Simulation summary

ZnInGaO4 (R3m), Be on In's site, ordered model, charge -1, Be relaxed off the site; DFT-PBEsol (remark: its small supercell probably lowers the symmetry); on-site force constant of Be (softest direction): 5.3 eV/Å²; on-site force constant of Be (intermediate direction): 13.8 eV/Å²; on-site force constant of Be (stiffest direction): 13.9 eV/Å²
zinc-blende SiC, beryllium-for-silicon substitution (Be_Si), defect charge of -2; DFT-r2SCAN; on-site force constant of Be (in any direction): 10.3 eV/Å²